Calculated properties

Task: estimate the DFT-r2SCAN result for Fe2IrGa [F-43m].
Answer: Fe 3d contribution to N(EF) in states per eV per Fe atom 0.78, Ir 5d contribution to N(EF) in states per eV per Ir atom 0.52, Ga 4s contribution to N(EF) in states per eV per Ga atom 0.026 and Ga 4p contribution to N(EF) in states per eV per Ga atom 0.18

Q: What does DFT-r2SCAN give for YPd2Au3 [Imm2]?
A: The E_form is -0.6 eV atom⁻¹.